OFR2 predicts that Sc₄Te₅Se in C2 (remark: doubtful: it includes the strain energy of another functional's geometry) has a mixing energy relative to Sc₂Te₃ and Sc₂Se₃ in the R3̄c structure of 13.08 meV per atom.